First-principles data

1. vacant O site near the interface of orthorhombic-phase Hf0.5Zr0.5O2(100) on amorphous SiO2, 0.7 Å into the amorphous SiO2 from interface 2, at a site bonded to 1 Hf + 1 Si, Fermi level at the VBM of orthorhombic Hf0.5Zr0.5O2, against O2 molecules: r²SCAN (remark: one site in one model; probably a metastable form; not checked against measurements) defect formation energy in charge state +1 2.21 eV
2. Sn replacing Ga, plus added F, near the interface of an amorphous Al2O3 layer on amorphous InGaZnO4, 2.5 Å from interface 1 on the amorphous InGaZnO4 side: HSE (remark: one site in one model) net spin magnetic moment in charge state 0 0.00 Bohr magnetons
3. the reaction Ti(cyclo[CCHCHCHCH])(CH3)2(Cp)* → Ti(CH3)2(Cp)* + cyclo[CCHCHCHCH]* on N/Ti-terminated TiN(100): RPBE//rev-vdW-DF2 (remark: this method puts whole depositions too far uphill) Δ_rE for separately adsorbed species -0.13 eV
4. bare ruthenium(0001), isopropoxodimethylaluminium adsorbed on a full inhibitor layer of acetic acid (bound by AcOH → C2H3O2* + ½ H2; 7.6 per nm²), less one molecule per cell,, 1.57 nm² supercell, gas pressure 10 Pa: transition-state theory on optB88-vdW//r²SCAN+rVV10 (remark: not checked against measurements; the inhibitors move aside, over an unknown barrier; with estimated vibrations) log10 of the equilibrium site occupancy (fraction of sites) by the intact molecule at 250 °C, neglecting reactions -6.2
5. surface dissociation step CHNCC* + * → CCNC* + H* on Al/Co-terminated CoAl(110): r²SCAN+rVV10//rev-vdW-DF2 (remark: the same calculation in rev-vdW-DF2 missed its lab check; the energy of spin polarization is rev-vdW-DF2's; the program warned about an electronic state; the slab's lower magnetic state isn't used) intrinsic activation energy of the surface step, from the adsorbed reactant 0.56 eV
6. a Ga vacancy near the interface of Al2O3 on GaN(0001), 6.1 Å into the GaN from interface 1, the Ga face, (0001), of GaN against Al2O3, at a site bonded to 4 N, Fermi level at the VBM of GaN, against α-Ga: r²SCAN (remark: one site in one model; the defect moves or rebonds away from this site; not converged with the cell's size; not checked against measurements) defect formation energy in charge state +4 7.00 eV, defect formation energy in charge state +3 6.66 eV, defect formation energy in charge state +2 7.10 eV
7. low-density a-InGaZnO4 model with ρ = 4.75 g·cm⁻³, Ga atom (neighbours O at 1.80, 1.86 and 1.97 Å; H at 1.56 Å; nearest metal Zn at 2.78 Å; 1.56 Å from the defect) at interstitial H (charge -1; as H on metal; nearest metals Ga at 1.6 Å, Zn at 2.4 Å, Ga at 3.3 Å, Zn at 3.4 Å and Zn at 3.5 Å): LAK ΔSCF on r²SCAN geometries (remark: not checked against measurements; a learned potential made the glass; usually not the lowest form at this charge; without the cell's charged background, about 0.2 eV higher per unit of positive charge) Ga 2p binding energy relative to the average for gallium in the defect-free film -0.42 eV
8. amorphous SiO2 with 4.1 OH per 100 Å² of surface, reaction Ru(chd)(CO)3 → Ru(chd)(CO)2* + CO (Ru(chd)(CO)3 = tricarbonyl(1,3-cyclohexadiene)ruthenium) at a full inhibitor layer of (dimethylamino)trimethylsilane (bound by SiMe3(NMe2) + H* → SiC3H9* + C2H7N; 2.8 per nm²), less one molecule per cell,, supercell area of 1.45 nm²: r²SCAN+rVV10 (remark: one patch of a glass that a learned potential made; the slab has a lower form) Ru–O distance between the reacting atoms in the transition state 2.95 Å, Ru–C distance between the reacting atoms in the transition state 3.11 Å
9. Mo (Im-3m), dissolved Rh: optB86b-vdW on r²SCAN geometries (remark: the same calculation in r2SCAN missed its lab check on differences between solutes) equilibrium vacancy-mechanism diffusion activation energy Q, measured from its lowest-energy site 3.56 eV
10. Co(ads) on CoSi2(110), mixed Co–Si termination, A = 1.21 nm²: optB88-vdW//rev-vdW-DF2 (remark: not checked against measurements; the surface itself rearranges; lies above a mixture of thinner and denser layers in rev-vdW-DF2) average formation energy per adsorbate at a coverage of 9.9 nm⁻², relative to bulk Co 0.04 eV, average formation energy per adsorbate at a coverage of 14.8 nm⁻², relative to bulk Co 0.23 eV
11. asymmetric 50.1° grain boundary (2 -3 0)/(-2 8 -7) (Σ39) in fcc Al: r²SCAN (remark: a lower structure may exist) V_exc per unit area 0.36 Å, nearest-neighbor Al-Al distance (shortest) 2.60 Å
12. amorphous Ga-Zn oxide (Ga:Zn = 2:1), O atom (bonded to 3 Ga; 2.88 Å from the defect) at an O vacancy holding one H (charge +1; as H on metal; the missing O was bonded to 3 Ga; nearest metals Ga at 1.8 Å, Ga at 2.0 Å, Ga at 2.3 Å, Ga at 3.3 Å and Zn at 3.4 Å): HSE06 on r²SCAN geometries (remark: such values missed their lab check; a learned potential made the glass) electric quadrupole coupling constant C_Q of the O-17 nucleus 6.54 MHz
13. the gas-phase dissociation IrF(NH2)⁻ → IrF⁻ + NH2: ωB97M-V//ωB97X-D3(BJ) (remark: not checked against measurements) dissociation energy (T = 0 K) 3.91 eV
14. polar Pca2₁ phase of HfO2 with 6.25 cat.% Dy and compensating vacancies on 1.56% of O sites, no applied stress, one SQS realization with cell contents Hf30Dy2O63: r²SCAN+rVV10 (remark: not checked against measurements) mean high-frequency relative permittivity 4.68
15. C (Fd-3m), (V_C + N_C) complex, charge -1, spin 1, about C3v symmetry, nucleus: C with 4 C at 1.54 to 1.56 Å, 2.45 Å from the atom with the most spin, mean of 6 alike: DD-PBE0 on HSE06 geometries isotropic ¹³C hyperfine coupling constant 14.5 MHz, b(¹³C) (where A∥ = a + 2b) 1.91 MHz, net spin within the atom's Voronoi cell 0.030 electrons
16. I atom loss from gaseous BBrI2 to form BBrI: r²SCAN-D4//ωB97X-D3(BJ) (remark: not checked against measurements) 0 K bond dissociation energy 3.22 eV